Computed values

At the HSE06 hybrid DFT level, Ba₂BiScO₆(100) surface [#225] (BiScO₄-terminated, with Ba₂O₂ beneath, from the bulk band edges) shows a CBM depth below vacuum of 3.0 eV.
At the r2SCAN+U level, perovskite SmTiO₃(100) surface (terminated by 2 O, with Sm beneath, from the bulk band edges) (remark: 4f levels left out) shows a CBM depth below vacuum of 2.4 eV.
According to r2SCAN meta-GGA, BiCuPdS₃(010) surface [#19] (BiCuPdS₃-terminated, with BiCuPdS₃, pattern: 1 of 2 that end so beneath, from the bulk band edges) has a CBM depth below vacuum of 4.7 eV.
According to r2SCAN+rVV10, Ca₂SnSe₃(001) surface [#71] (terminated by a half layer of SnSe, with CaSe beneath, from the bulk band edges) has a CBM depth below vacuum of 3.5 eV.
According to HSE06 hybrid DFT, HfZrO₄(114) surface [#88] (terminated by a half layer of O, with a half layer of O and HfZr beneath, from the bulk band edges) has a CBM depth below vacuum of 3.0 eV.
At the r2SCAN+U level, Ba₂LaMoO₆(111̄) surface [#12] (O-terminated, with LaMoO₂ beneath, from the bulk band edges) shows a CBM depth below vacuum of 2.8 eV.
According to HSE06 hybrid DFT, Ba₂Nb₆O₁₅(TeO₃)₂(111) surface [#12] (O-terminated, with O, Te, O, Ba and O beneath, from the bulk band edges) has a CBM depth below vacuum of 4.4 eV.
According to HSE06 hybrid DFT, Mg₃Nb₂O₈(110) surface [#64] (O-terminated, with a half layer of O and MgNbO beneath, from the bulk band edges) has a CBM depth below vacuum of 3.1 eV.
According to HSE06 hybrid DFT, AgBiW₂O₈(112) surface [#82] (O-terminated, with 2 O beneath, from the bulk band edges) has a CBM depth below vacuum of 4.0 eV.
At the HSE06 hybrid DFT level, perovskite Mn₂CrSbO₆(101) surface (O-terminated, with O and O beneath, from the bulk band edges) shows a CBM depth below vacuum of 3.2 eV.
At the HSE06 hybrid DFT level, anti-K2NiF4-type Ca₄Bi₂O(001) surface (Ca-terminated, with Bi beneath, from the bulk band edges) shows a CBM depth below vacuum of 2.6 eV.
At the r2SCAN+rVV10 level, the (01-12) surface of Bi4In2S9 [P-3c1] (ending in S over 2 S, from the bulk band edges) shows a CBM depth below vacuum of 4.4 eV.
According to r2SCAN meta-GGA, the (101) surface of tetragonal ZrOS [P4/nmm] (ending in S over O, from the bulk band edges) has a CBM depth below vacuum of 5.2 eV.
At the r2SCAN meta-GGA level, Mg₂ZrO₄(111̄) surface [#12] (O-terminated, with O and Mg beneath, from the bulk band edges) shows a CBM depth below vacuum of 1.8 eV.
According to r2SCAN meta-GGA, the (100) surface of Sr2ZnHfS5 [Cmc21] (ending in Sr2ZnHfS5 over Sr2ZnHfS5, from the bulk band edges) has a CBM depth below vacuum of 3.9 eV.
According to HSE06 hybrid DFT, Zr₂Ru₃Sb₂(011̄2) surface [#160] (Ru-terminated, with 2 Zr beneath, from the bulk band edges) has a CBM depth below vacuum of 2.5 eV.
According to r2SCAN meta-GGA, Ba₆Y₂W₃O₁₈(101̄4) surface [#166] (Ba-terminated, with O beneath, from the bulk band edges) has a CBM depth below vacuum of 1.6 eV.
According to HSE06 hybrid DFT, alpha-ZnP₂O₆(110) surface (O-terminated, with ZnO beneath, from the bulk band edges) has a CBM depth below vacuum of 2.1 eV.
According to HSE06 hybrid DFT, the (111) surface of Ba2LuSbO6 [Fm-3m] (ending in half a plane of Lu over BaO3, from the bulk band edges) has a CBM depth below vacuum of -1.4 eV.
At the r2SCAN+rVV10 level, Ag₂CdSnTe₃S(010) surface [#8] (Ag-terminated, with 2 Te beneath, from the bulk band edges) shows a CBM depth below vacuum of 5.2 eV.
At the r2SCAN meta-GGA level, Cs₂Al₂As₂O₇(010) surface [#44] (terminated by a half layer of Cs₂O, with AlO beneath, from the bulk band edges) shows a CBM depth below vacuum of 0.8 eV.
According to r2SCAN meta-GGA, La₃CuO₂S₃(101) surface [#62] (S-terminated, with La and S beneath, from the bulk band edges) has a CBM depth below vacuum of 3.2 eV.
At the r2SCAN meta-GGA level, Na₂ZnS₂(110) surface [#72] (Na-terminated, with S beneath, from the bulk band edges) shows a CBM depth below vacuum of 1.0 eV.
According to r2SCAN+rVV10, Al₂SbAs(101) surface [#122] (terminated by a half layer of Al, with As beneath, from the bulk band edges) has a CBM depth below vacuum of 3.6 eV.
At the HSE06 hybrid DFT level, Sr₈PtSi₂O₁₄(001) surface [#5] (SrO-terminated, with O beneath, from the bulk band edges) shows a CBM depth below vacuum of 0.3 eV.
At the r2SCAN+rVV10 level, MoSeS(0001) surface [#164] (S-terminated, with Mo beneath, from the bulk band edges) shows a CBM depth below vacuum of 4.7 eV.
At the r2SCAN meta-GGA level, ZnSe₂O₅(010) surface [#15] (terminated by 2 O, with ZnO beneath, from the bulk band edges) shows a CBM depth below vacuum of 3.8 eV.
According to r2SCAN meta-GGA, the (10-11) surface of Sr2CaO3 [P-3m1] (ending in half a plane of Ca over O, from the bulk band edges) has a CBM depth below vacuum of -0.4 eV.
At the HSE06 hybrid DFT level, the (11-23) surface of Ba2Zr7O16 [R-3] (ending in 2 O over 3 O, from the bulk band edges) shows a CBM depth below vacuum of 1.8 eV.
According to HSE06 hybrid DFT, the (01-12) surface of Tl2Nb6VCl18 [R-3] (ending in Tl over Cl, from the bulk band edges) has a CBM depth below vacuum of 3.4 eV.
At the r2SCAN meta-GGA level, the (10-10) surface of ZnO [P63mc] (ending in Zn2O2 over Zn3O3, from the bulk band edges) shows a CBM depth below vacuum of 5.0 eV. When ZnO (phase not stated) is measured, the electron affinity is 4.1 eV (from conduction band level relative to vacuum).
According to r2SCAN meta-GGA, the (10-11) surface of SrIr2P2 [P3221] (ending in P over Ir, from the bulk band edges) has a CBM depth below vacuum of 3.8 eV.